DFT-r2SCAN run on Ru5Si3 in Pbam finished: first moment of the normalized ruthenium partial phonon density of states = 184 1/cm, first moment of the normalized silicon partial phonon density of states = 295 1/cm
DFT-r2SCAN run on ZnBeS2 in I-42d finished: first moment of the normalized zinc partial phonon density of states = 156 1/cm, first moment of the normalized beryllium partial phonon density of states = 486 1/cm, first moment of the normalized sulfur partial phonon density of states = 288 1/cm
r²SCAN+rVV10 run on SnTe2Se6 in C2/m finished: first moment of the normalized tin partial phonon density of states = 123 1/cm, first moment of the normalized tellurium partial phonon density of states = 109 1/cm, first moment of the normalized selenium partial phonon density of states = 124 1/cm
DFT-r2SCAN run on CaLaO2(O2) in Cm finished: first moment of the normalized calcium partial phonon density of states = 202 1/cm, first moment of the normalized lanthanum partial phonon density of states = 139 1/cm, first moment of the normalized oxygen partial phonon density of states = 344 1/cm